Simulation summary

Formula	Space group	Case	Functional	Remark	Surface formation energy [J/m²]
TiMo3	Cmmm	(010) facet, slab thickness = 6.7 Å	LDA	doubtful: it includes the strain energy of another functional's geometry	3.12
BaMg2Ag4Zn	R-3m	(11-20) surface, 9.2 Å film	PBEsol	-	0.75